r2SCAN+U predicts that CuMg30VO32 (#47) has a splitting between the top valence band and the next same-spin band of 0.22 eV and a splitting between the highest spin-up and highest spin-down valence states of 0.02 eV.